Calculated properties

RbBrF$_2$ (#166), (11$\bar{2}$0)-oriented surface, film thickness 6.8 Å; N12 (remark: doubtful: it includes the strain energy of another functional's geometry); surface energy 0.1 J/m2
Cs$_3$H$_2$F (#71), (001)-oriented surface, film thickness 6.5 Å; PET-MAD-S 1.6+D3(BJ) (machine-learned potential); surface energy 0.3 J/m2
Zr$_2$TaGe$_2$ (zirconium tantalum germanide) (#127), (100)-oriented surface, film thickness 10.4 Å; r2SCAN meta-GGA; surface energy 2.5 J/m2
Ba$_2$PN$_3$ (#2), (001)-oriented surface, film thickness 18.8 Å; DFT-LDA (remark: doubtful: it includes the strain energy of another functional's geometry); surface energy 1.1 J/m2
Sc-Ag-Zn compound ScAg$_8$Zn$_2$ (#12), (110)-oriented surface, film thickness 11.9 Å; HSE06 hybrid DFT (remark: doubtful: it includes the strain energy of another functional's geometry); surface energy 1.1 J/m2
Hf5Mn4Ga (P4/mmm), (110) surface, 6.7 Å film; HSE06 hybrid DFT (remark: doubtful: it includes the strain energy of another functional's geometry); surface energy 1.3 J/m2
ZrCr$_6$Ge$_6$ (zirconium chromium germanide) (#191), (10$\bar{1}$1)-oriented surface, film thickness 11.5 Å; HSE06 hybrid DFT (remark: doubtful: it includes the strain energy of another functional's geometry); surface energy 1.9 J/m2
BeH$_2$ (beryllium hydride) (#122), (110)-oriented surface, film thickness 8.3 Å; r2SCAN meta-GGA; surface energy 1.0 J/m2